With r2SCAN meta-GGA, we obtain for cubic La3 Zn1 [#221] a mass density of 6.60 g/cm^3, a decomposition energy (negative if stable) of 104 meV atom⁻¹, an E_coh of 3.39 eV atom⁻¹ and a total density of states (TDOS) at EF of 1.11 per eV per atom. Calculations on tetragonal Ba1 Mn1 Pr2 S5 [#140] with GGA-PBE (remark: 4f moments left out) yield a highest magnetic moment on any atom of 3.74 Bohr magnetons, a magnetisation μ0M of 0.00 T and an energy gain of the FM state over the most stable alternative spin configuration of -57 meV per magnetic atom. Calculations on trigonal Hf1 Mo1 O7 Se1 [#143] with r²SCAN+D4 yield a magnetic moment of 0.00 Bohr magnetons per atom. Calculations on monoclinic F5 K1 Ru1 [#12] with r2SCAN meta-GGA yield a mass density of 3.54 g/cm^3, a decomposition energy (negative if stable) of 26 meV atom⁻¹ and an E_coh of 4.01 eV atom⁻¹.